We ran SevenNet-l3i5 (machine-learned potential) on Cr₄BC (No. 97) and found that its mixing energy relative to Cr₂B and Cr₂C in the I4/mcm structure is 0.059 meV per atom.